Computed values

compound; case; functional; remark; offset of the highest occupied level from that of the polar Pca2_1 phase, aligned at the anions [eV]; lowest unoccupied level relative to that of the polar Pca21 phase, aligned at the anions [eV]
tetragonal (P42/nmc) Hf0.5Zr0.5O2 with Y on 6.25% of the cation sites and H on 3.12% of the anion sites; stress-free, one quasi-random Hf15Zr15Y2O62H2 cell; HSE06 on r2SCAN+rVV10 geometries; not checked against measurements; 0.17; 0.03
antipolar o-ZrO2 (Pbca) with 3.12% of cation sites occupied by Ba and 6.25% by Ta; σ = 0, single SQS configuration, Zr29Ta2BaO64; HSE06 on r2SCAN+rVV10 geometries; not checked against measurements; 0.08; -0.11
antipolar orthorhombic (Pbca) HfO2 with Y on 12.5% of the cation sites and compensating vacancies on 3.12% of the O sites, with the dopants filling adjacent cation planes in turn, normal to the polar phase's b axis; stress-free, Hf28Y4O62 cell; HSE06 on r2SCAN+rVV10 geometries; not checked against measurements; -0.05; 0.14
Hf0.25Zr0.75O2:Sr (3.12 cat%) in the monoclinic P21/c phase with compensating V_O on 1.56% of sites; σ = 0, single SQS configuration, Zr24Hf7SrO63; HSE06 on r2SCAN+rVV10 geometries; not checked against measurements; 0.01; 0.10
non-polar orthorhombic (Pbcn) HfO2 with Tm on 6.25% of the cation sites and compensating vacancies on 1.56% of the O sites; stress-free, one quasi-random Hf30Tm2O63 cell; HSE06 on r2SCAN+rVV10 geometries; "not checked against measurements; 4f levels left out"; -0.32; -0.24
Ge/Ti co-doped tetragonal ZrO2 (P42/nmc) with 3.12% Ge and 3.12% Ti on the cation sites; σ = 0, single SQS configuration, Zr30GeTiO64; HSE06 on r2SCAN+rVV10 geometries; not checked against measurements; -0.11; 0.26
nonpolar Pbcn phase of HfO2 with 12.5% of the cations replaced by Y, 6.25% by Ti and 3.12% of the O atoms removed for charge neutrality; σ = 0, single SQS configuration, Hf26Y4Ti2O62; HSE06 on r2SCAN+rVV10 geometries; "not checked against measurements; the polar phase is strongly distorted"; -0.32; 0.05
tetragonal P42/nmc Hf0.5Zr0.5O2 co-doped with La on 6.25% of cation sites and H on 3.12% of anion sites; σ = 0, single SQS configuration, Hf15Zr15La2O62H2; HSE06 on r2SCAN+rVV10 geometries; not checked against measurements; 0.21; 0.17